First-principles data

With DFT (r2SCAN), we obtain for GeMg<sub>3</sub>N<sub>4</sub>Sr (No. 8) a formation energy per atom of -0.8 eV per atom.